Computed values

[HSE06@PBE] YTaO4 (P2_1): theoretical largest energy gap near the Fermi level = 5.044 eV, theoretical energy separation between the highest filled and lowest empty states = 5.044 eV [experimental value: YTaO4 (phase not stated): optical gap 5.1 eV (undoped, absorption and luminescence spectra)]
[AM05+U] inverse perovskite Ca3PbO, manganese-on-lead substitution, substitution level 1/8 (remark: doubtful: the moment doesn't fit the electron count, so bands are partly filled on this k-mesh): total spin magnetic moment of the cell = 5.503 μB, largest local spin magnetic moment μ_spin = 4.710 μB
[DFT-PBEsol] cubic Na2MoO4: formation enthalpy = -2.1 eV per atom [experimental value: formation enthalpy -364 kcal/mol (298 K)]
[PBE0@PBE] β-Ga2O3(1 0 0) surface, thickness t = 12.1 Å: theoretical band gap = 4.4 eV [experimental value: bulk Ga2O3 (β, C2/m): optical gap 4.7 eV (single crystal, (100) face, UV transmission)]
[DFT (LDA)] β′-AgCd(1 1 0) surface, thickness t = 9.4 Å (remark: doubtful: it includes the strain energy of another functional's geometry): E_surf = 1.0 J/m2
[DFT (r2SCAN)] BiVP2Br2 (Pm): density of states N(E) averaged over approximately EF ± 0.4 eV = 0.357 states/eV per atom, spin polarisation in the vicinity of the Fermi level = 40.52 %, largest local spin magnetic moment μ_spin = 0.786 μB
[DFT (LDA)] ordered Al0.75In0.25As0.5Sb0.5 (Fmm2): directional harmonic mean hole mass ⟨1/mh*⟩⁻¹ = 0.139 m_e, energy of mixing ΔE_mix (reference states: In2AsSb and Al2AsSb, both in space group P-4m2) = 1.289 meV atom⁻¹
[DFT-PBEsol] PtPdZn2(0 0 1) surface (Cmcm), thickness t = 4.0 Å: mean nearest-neighbour (NN) spacing = 2.615 Å, slab thickness d between the centres of the outermost atoms = 2.186 Å, min. internuclear distance = 2.614 Å